First-principles data

formula	system	method	remark	bond strength (BDE, 0 K) [eV]
vapor-phase Ni(CO)$_{2}$ splitting into neutral Ni(CO) and CO fragments	-	ωB97M-V//ωB97X-D3(BJ)	not checked against measurements	1.70
the gas-phase dissociation BH2(NMe2) → BH(NMe2) + H	-	PBE0-D3(BJ)//ωB97X-D3(BJ)	not checked against measurements	4.34
the gas-phase dissociation BH3(NMe3) → BH3 + NMe3	-	ωB97M-V//ωB97X-D3(BJ)	not checked against measurements	1.52
CH$_{2}$F → CH$_{2}$ + F (gas phase)	-	ωB97M-V//ωB97X-D3(BJ)	not checked against measurements	5.17
gas-phase dissociation SiCl4(PMe3) → SiCl3(PMe3) + Cl	-	r2SCAN-D4//ωB97X-D3(BJ)	not checked against measurements	4.03
gas-phase dissociation AlMe2(vinyl) → AlMe2 + C2H3	-	r2SCAN-D4//ωB97X-D3(BJ)	not checked against measurements	3.62
vapor-phase Pt(C$_{2}$H$_{4}$)(CO)$_{3}$ splitting into neutral Pt(CO)$_{3}$ and C$_{2}$H$_{4}$ fragments	-	r2SCAN-D4//ωB97X-D3(BJ)	not checked against measurements	0.43
SbCl$_{2}$I → SbClI + Cl (gas phase)	-	B2GP-PLYP-D3(BJ)//ωB97X-D3(BJ)	not checked against measurements	3.23
SiCl$_{3}$(NiPr$_{2}$) → SiCl$_{2}$(NiPr$_{2}$) + Cl (gas phase)	-	B2GP-PLYP-D3(BJ)//ωB97X-D3(BJ)	not checked against measurements	4.69
the gas-phase dissociation SiH2(NCMe) → SiH(NCMe) + H	NCMe: acetonitrile	PBE0-D3(BJ)//ωB97X-D3(BJ)	not checked against measurements	2.94
CoCl$_{2}$(NH$_{2}$) → CoCl(NH$_{2}$) + Cl (gas phase)	-	ωB97M-V//ωB97X-D3(BJ)	not checked against measurements	2.13
CHF$_{2}$O → CHF$_{2}$ + O (gas phase)	parent molecule: difluoromethoxy radical	r2SCAN-D4//ωB97X-D3(BJ)	not checked against measurements	4.31
gas-phase dissociation SiH2(NCMe) → SiH2 + MeCN	NCMe: acetonitrile	B2GP-PLYP-D3(BJ)//ωB97X-D3(BJ)	not checked against measurements	0.91
NiF(OH) → Ni(OH) + F (gas phase)	-	ωB97M-V//ωB97X-D3(BJ)	not checked against measurements	5.09
BH$_{2}$F → BH$_{2}$ + F (gas phase)	-	CCSD(T)//ωB97X-D3(BJ)	not checked against measurements	7.27
gas-phase dissociation GaMe2(OEt) → GaMe2 + OEt	-	B2GP-PLYP-D3(BJ)//ωB97X-D3(BJ)	not checked against measurements; a structure keeps a stray imaginary mode	4.13
the gas-phase dissociation MoCl2(CO)2 → MoCl(CO)2 + Cl	-	r2SCAN-D4//ωB97X-D3(BJ)	not checked against measurements; a ground state's spin is unsure	4.20
Hf(NH$_{2}$) → Hf + NH$_{2}$ (gas phase)	-	ωB97M-V//ωB97X-D3(BJ)	not checked against measurements; an atom's spin-orbit lowering may be too small	4.40
the gas-phase dissociation GaCl2(StBu) → GaCl(StBu) + Cl	-	r2SCAN-D4//ωB97X-D3(BJ)	not checked against measurements	4.16
gas-phase dissociation AlMe2(NMe3) → AlMe(NMe3) + CH3	-	CCSD(T)//ωB97X-D3(BJ)	not checked against measurements	2.31
gas-phase dissociation SeMe(NCO) → Se(NCO) + CH3	-	r2SCAN-D4//ωB97X-D3(BJ)	not checked against measurements	2.40
gas-phase dissociation BH(NEt2) → BH + NEt2	-	B2GP-PLYP-D3(BJ)//ωB97X-D3(BJ)	not checked against measurements	4.70
vapor-phase Ta(GeH$_{3}$)Cl$_{4}$ splitting into neutral TaCl$_{4}$ and GeH$_{3}$ fragments	-	r2SCAN-D4//ωB97X-D3(BJ)	not checked against measurements	1.79
gas-phase dissociation AlMe(SiH3) → Al(SiH3) + CH3	-	r2SCAN-D4//ωB97X-D3(BJ)	not checked against measurements	2.22
gas-phase dissociation Ni(dmap)2 → Ni(dmap) + dmap	dmap: 1-dimethylamino-2-propoxo	B2GP-PLYP-D3(BJ)//ωB97X-D3(BJ)	not checked against measurements; the double hybrid and the other functionals disagree; spin-contaminated; an electronic state is unsure	5.38
WCl$_{2}$Br$_{3}$ → WClBr$_{3}$ + Cl (gas phase)	-	ωB97M-V//ωB97X-D3(BJ)	not checked against measurements	2.57
gas-phase dissociation Mo(iPrCp)2H → Mo(iPrCp)H + iPrCp	-	B2GP-PLYP-D3(BJ)//ωB97X-D3(BJ)	not checked against measurements; a ground state's spin is unsure	5.29
vapor-phase Ti(SH)$_{2}$ splitting into neutral Ti(SH) and SH fragments	-	PBE0-D3(BJ)//ωB97X-D3(BJ)	not checked against measurements	3.68
the gas-phase dissociation c-C4H2F4 → C4H2F3 (SMILES F[C]1C=CC1(F)F) + F	parent molecule: 3,3,4,4-tetrafluorocyclobutene	PBE0-D3(BJ)//ωB97X-D3(BJ)	not checked against measurements	4.70
the gas-phase dissociation B(OMe)3 → B(OMe)2 + OCH3	-	ωB97M-V//ωB97X-D3(BJ)	not checked against measurements	5.79
gas-phase dissociation AlHMeCl → AlHCl + CH3	-	ωB97M-V//ωB97X-D3(BJ)	not checked against measurements	3.61
gas-phase dissociation Rh(NMe2) → Rh + NMe2	-	ωB97M-V//ωB97X-D3(BJ)	not checked against measurements; a ground state's spin is unsure; an atom's spin-orbit lowering may be too small	2.30